First-principles data

compound & symmetry & case & measured & method & remark & result \\
\hline
GaAuNi$_2$ & P4/mmm & +1.2% biaxial strain parallel to (001) & - & r²SCAN & - & lattice constant a 3.850 Å; lattice constant c 3.516 Å; density 12.24 g/cm³; mean distance to the nearest neighbour 2.607 Å; shortest distance from Ga to its first shell of neighbours 2.607 Å; longest distance from Ga to its first shell of neighbours 2.722 Å \\
SrLi2SiTe4 & I-42m & +0.8% biaxial strain in the (001) plane & - & HSE & - & lattice constant a 7.513 Å; lattice constant c 8.561 Å; density 4.398 g/cm³; mean distance to the nearest neighbour 2.712 Å; shortest distance from Sr to its first shell of neighbours 3.521 Å; longest distance from Sr to its first shell of neighbours 3.549 Å \\
Zr$_4$YO$_9$ & P1 & - & - & r²SCAN & - & lattice constant a 5.196 Å; lattice constant b 6.050 Å; lattice constant c 6.311 Å; density 5.798 g/cm³; mean distance to the nearest neighbour 2.108 Å; shortest distance from O to its first shell of neighbours 2.038 Å \\
AuMnSc$_2$C & P4/mmm & 2 GPa & - & r²SCAN & not the ground state & lattice constant a 4.512 Å; lattice constant c 3.904 Å; density 7.393 g/cm³; mean distance to the nearest neighbour 2.280 Å; shortest distance from C to its first shell of neighbours 1.952 Å; longest distance from C to its first shell of neighbours 1.952 Å \\
Ti2Pt2GeSi & P-4m2 & +2.4% biaxial strain in the (001) plane & - & r²SCAN & - & lattice constant a 4.277 Å; lattice constant c 5.756 Å; density 9.251 g/cm³; mean distance to the nearest neighbour 2.570 Å; shortest distance from Ge to its first shell of neighbours 2.600 Å; longest distance from Ge to its first shell of neighbours 2.600 Å \\
Pt$_2$FeMg & P4/mmm & +0.5% biaxial strain parallel to (001) & - & r²SCAN & - & lattice constant a 2.867 Å; lattice constant c 7.199 Å; density 13.20 g/cm³; mean distance to the nearest neighbour 2.683 Å; shortest distance from Mg to its first shell of neighbours 2.768 Å; longest distance from Mg to its first shell of neighbours 2.867 Å \\
SrGe$_2$ & R$\bar{3}$m & - & - & r²SCAN & - & lattice constant a 4.065 Å; lattice constant c 16.72 Å; density 4.850 g/cm³; mean distance to the nearest neighbour 2.804 Å \\
Mg$_3$Ni$_2$Rh & P4/mmm & - & - & r²SCAN & - & lattice constant a 3.064 Å; lattice constant c 8.986 Å; density 5.770 g/cm³; mean distance to the nearest neighbour 2.627 Å \\
Cd$_3$MgS$_2$Se$_2$ & Fmm2 & - & - & r²SCAN & - & lattice constant a 8.412 Å; lattice constant b 8.431 Å; lattice constant c 11.89 Å; density 4.596 g/cm³; mean distance to the nearest neighbour 2.524 Å \\
SrBaO$_4$ & Cmmm & - & - & r²SCAN & - & lattice constant a 5.221 Å; lattice constant b 6.766 Å; lattice constant c 5.220 Å; density 5.204 g/cm³; mean distance to the nearest neighbour 1.870 Å; shortest distance from Sr to its first shell of neighbours 2.637 Å \\
CsCl-type CsI & Pm$\bar{3}$m & 0.5 GPa & CsI (CsCl structure, Pm-3m) at ambient pressure: density = 4.525 g/cm³; CsI (CsCl type (B2), Pm-3m) at ambient pressure: a = 4.56 Å (298 K) & r²SCAN & - & lattice constant a 4.557 Å; density 4.560 g/cm³; mean distance to the nearest neighbour 3.946 Å; shortest distance from Cs to its first shell of neighbours 3.946 Å; longest distance from Cs to its first shell of neighbours 3.946 Å; change in volume -3.659 % \\
Mg$_2$RbCsP$_2$ & P4mm & - & - & r²SCAN & - & lattice constant a 4.501 Å; lattice constant c 8.310 Å; density 3.244 g/cm³; mean distance to the nearest neighbour 2.939 Å \\
ThSiSe & I4/mmm & - & ThSiSe (tetragonal, P4/nmm): density = 7.99 g/cm³ (X-ray density) & r²SCAN & - & lattice constant a 4.002 Å; lattice constant c 17.74 Å; density 7.926 g/cm³; mean distance to the nearest neighbour 2.952 Å; mean distance from Si to its 8 nearest neighbours 2.944 Å \\
CuPdPtHf & I$\bar{4}$m2 & - & - & r²SCAN & - & lattice constant a 3.986 Å; lattice constant c 7.731 Å; density 14.69 g/cm³; mean distance to the nearest neighbour 2.776 Å \\
PbIn$_2$CaBr$_6$ & R3 & -1.5% strain applied along the [0001] axis & - & r²SCAN & - & lattice constant a 8.066 Å; lattice constant c 19.56 Å; density 4.324 g/cm³; mean distance to the nearest neighbour 2.987 Å; shortest distance from Pb to its first shell of neighbours 3.014 Å; longest distance from Pb to its first shell of neighbours 3.033 Å \\
Bi$_2$NbTa & Pmm2 & -1% biaxial strain parallel to (010) & - & r²SCAN & - & lattice constant a 3.779 Å; lattice constant b 3.869 Å; lattice constant c 12.46 Å; density 12.61 g/cm³; mean distance to the nearest neighbour 2.864 Å; shortest distance from Nb to its first shell of neighbours 2.867 Å \\